Computed values

MS0 predicts that super-Cmcm InSb (remark: doubtful) has a DOS within ~0.4 eV of E_F of 0.357 states/eV per atom. r²SCAN+SOC predicts that a P-for-S substitution in PdAsS (P2_13) (substitution level 1/8) has a DOS within ~0.4 eV of E_F of 0.414 states/eV per atom. HSE06 hybrid DFT gives Ca3Ni8In intermetallic (R3m) a DOS within ~0.4 eV of E_F of 0.478 states/eV per atom. DFT (PBEsol) predicts that the strontium gallium germanide Sr2Ga2Ge (C2/m) has a DOS within ~0.4 eV of E_F of 0.424 states/eV per atom. r2SCAN meta-GGA predicts that a neutral Al vacancy in FeAl2B2 (P4/mbm) (40-atom cell) has a DOS within ~0.4 eV of E_F of 0.359 states/eV per atom, a net spin magnetisation per cell of 0.008 μB and a largest single-site spin moment (m_max) of 0.009 μB. r²SCAN-L predicts that a Nb-for-Ti substitution (next to 9 Pd and 5 Ti) in Ti3Pd5 intermetallic (P4/mmm) (substitution level 1/12) has a DOS within ~0.4 eV of E_F of 0.794 states/eV per atom. DFT (PBEsol) predicts that a Zn-for-Ga substitution in MgHfRhGa intermetallic (F-43m) (substitution level 1/8) has a DOS within ~0.4 eV of E_F of 0.466 states/eV per atom. TASK gives the rhodium copper selenide RhCuSe4 (P2/m) a DOS within ~0.4 eV of E_F of 0.201 states/eV per atom.